{"compound": "ordered PbZr0.5Ti0.5O3", "space_group": "R3m", "system": "substitutional lithium impurity at the titanium site (Li(Ti))", "method": "DD-RSH-CAM", "remark": "this charge state isn't settled", "nearest-neighbour distance d_NN of Li (neighbour: O), charge +2 [Å]": 1.93, "off-centre displacement of the Li atom at charge +2 [Å]": 0.38, "nearest-neighbour distance d_NN of Li (neighbour: O), charge 0 [Å]": 1.88, "off-centre displacement of the Li atom at charge 0 [Å]": 0.40, "nearest-neighbour distance d_NN of Li (neighbour: O), charge -3 [Å]": 2.01, "off-centre displacement of the Li atom at charge -3 [Å]": 0.10}
{"compound": "Sr adatom on suspended single-layer 1H-MoS2 with a single Re_Mo substitution", "system": "at its adsorption site", "method": "r2SCAN+rVV10", "net atomic charge of Sr from Bader analysis [e]": 1.57, "Sr magnetic moment (Hirshfeld) [Bohr magnetons]": 0.01, "total magnetisation [Bohr magnetons]": 1, "distance of closest approach between Sr and S atoms [Å]": 2.76, "distance of closest approach between Sr and Mo atoms [Å]": 3.50}
{"compound": "AlSb", "system": "substitutional palladium impurity at the aluminum site (Pd(Al))", "method": "HSE06", "remark": "spin-orbit coupling matters here, and is left out; less sure for a partly filled d or f shell", "trap level E_t − E_v (+1/0) [eV]": 0.21, "trap depth E_c − E_t (+1/0) [eV]": 1.55, "trap level E_t − E_v (0/-1) [eV]": 0.60, "trap depth E_c − E_t (0/-1) [eV]": 1.16, "trap level E_t − E_v (-1/-2) [eV]": 1.09, "trap depth E_c − E_t (-1/-2) [eV]": 0.66}
{"compound": "La at the coincidence-site-lattice interface Cu(111)/bcc Ta(110)", "system": "one solute atom per 0.78 nm², with Ta strained 3.1% and -2.7% to fit a 14:10 surface-cell match at 10.2° rotation", "method": "r2SCAN", "remark": "not checked against measurements; an idealized interface, with no sites tried inside the Ta; the conductor would break within itself first", "surface segregation energy, substitutional solute in bulk Cu to the Cu fracture surface, negative if bound [eV]": -3.28}
{"compound": "β-Si3N4(0001) with 6.0 NH2 and 6.0 NH per nm²", "system": "etch step (*N)SiF3 + H2S(g) → *NH + SiF3(SH)(g) (H2S breaking the last Si-N back bond; once the site has reacted with 2 HF; the site also has a dative bond), 1.50 nm² cell", "method": "transition-state theory on HSE06-D3(BJ)//r2SCAN+rVV10 with a CCSD(T) cluster correction", "remark": "r2SCAN+rVV10 missed its lab check on barriers; other bonds change too; the reference surface relaxed to a lower form", "log10(r/s⁻¹) for barrier crossing per vacant site from the gas at 1 Torr and 25 °C": -15.9, "log10(r/s⁻¹) for barrier crossing per vacant site from the gas at 1 Torr and 250 °C": -8.2, "log10(r/s⁻¹) for barrier crossing per vacant site from the gas at 1 Torr and 600 °C": -3.9, "log10 of the forward rate constant (s⁻¹) at 25 °C, starting from the adsorbed reactant": -11.1, "log10 of the forward rate constant (s⁻¹) at 250 °C, starting from the adsorbed reactant": -1.3, "log10 of the forward rate constant (s⁻¹) at 600 °C, starting from the adsorbed reactant": 3.9}
{"compound": "Ni(PF3)4(ads) on (Al,Ni)-terminated NiAl(110) with CH3(ads) already present at 2.4 nm⁻²", "system": "lateral cell area: 1.64 nm²", "method": "optB88-vdW//rev-vdW-DF2", "remark": "the same calculation in rev-vdW-DF2 missed its lab check on clean surfaces", "adsorption energy E_ads (negative = bound) [eV]": -0.67, "adsorption energy penalty vs. the clean surface (positive = weaker binding) [eV]": -0.04}
{"compound": "elementary step HfH(NH2)Cl2* → HfHCl2* + NH2* on HfN(100) with mixed Hf/N termination", "method": "optB88-vdW//rev-vdW-DF2", "remark": "this method puts whole depositions too far uphill", "reaction energy with each species adsorbed separately [eV]": 1.20}
{"compound": "α-cristobalite SiO2(101) slab bearing 4.9 single silanols (≡Si-OH) per square nanometer of surface", "system": "band of the Si-O stretch of OH bonded to Si (mixed with the bend of OH bonded to Si; motion of the slab's own bonds; the higher in wavenumber of 2 such; one mode per cell) at the reacting site before the step O-SiMe3* + SiH2(NEt2)2 → O-SiH2(NEt2)* + SiMe3(NEt2) (earlier: SiMe3(NMe2) binds at O-H and loses NMe2 as HNMe2), A_cell = 1.6 nm²", "method": "PBEsol", "remark": "not checked against measurements; rough, from few k-points", "absolute IR intensity A per cell (E ∥ surface, both directions summed) [km/mol]": 39}